Computed values

Crystal & Space group & Method & Polycrystalline transverse sound velocity [km/s] & Debye temperature from elastic constants [K] \\
\hline
CuFeSb & P4/nmm, tetragonal & GGA-PBEsol & 2.409 & 323.2 \\
CdZn4Se3Te2 & Imm2 & GGA-PBEsol & 2.022 & 228.6 \\